Computed values

ScCuSnSe$_2$Te [Cmcm], $\mathrm{In_{Sn}}$, 1 in 6 / DFT (r2SCAN) / density of states within about 0.4 eV of the Fermi level 0.166 states/eV per atom